MnFeB2 in Pmc2_1, orthorhombic / r²SCAN / shear modulus of elasticity: 176 GPa / Young's modulus E: 404 GPa
perovskite GdScO3(001)/cubic SrTiO3(110), coincidence cell 2 / r2SCAN+rVV10 / interfacial work of separation: 2.91 J/m² / shortest film–substrate distance: 1.95 Å / potential step due to the interface dipole: -0.314 eV